{"compound": "polar orthorhombic (Pca21) Hf₀.₅Zr₀.₅O₂ with Yb on 12.5% of the cation sites and compensating vacancies on 3.12% of the O sites", "system": "stress-free, one Hf₁₄Zr₁₄Yb₄O₆₂ SQS, monodomain, 1 = long axis, 3 = polarization direction with fluorite as the nonpolar reference", "method": "r2SCAN+rVV10", "remark": "not checked against measurements; functionals disagree widely", "piezoelectric stress constant e33 [C/m²]": -0.67}